DFT results

BaPt2SnBi (P21/m) by r2SCAN+rVV10 -> intensity reflection coefficient at 450 nm 38 %, intensity reflection coefficient at 550 nm 48 %, intensity reflection coefficient at 633 nm 57 %, intensity reflection coefficient at 650 nm 58 %